Computed values

With DFT (r2SCAN), we obtain for ScSbTe (100) (#139) (d<sub>slab</sub> = 8.3 Å) a work function Φ of 4.27 eV.
With DFT (r2SCAN), we obtain for the (001) surface of BaCuSi (P213) (9.8 Å film) a work function Φ of 2.85 eV.
Calculations on the (101) surface of Ag<sub>9</sub>Cu intermetallic (#83) (d<sub>slab</sub> = 10.1 Å) with DFT (r2SCAN) yield a work function Φ of 4.04 eV.
Calculations on the (010) surface of TiMoAl<sub>2</sub> intermetallic (#44) (d<sub>slab</sub> = 10.5 Å) with DFT (r2SCAN) yield a work function Φ of 4.33 eV.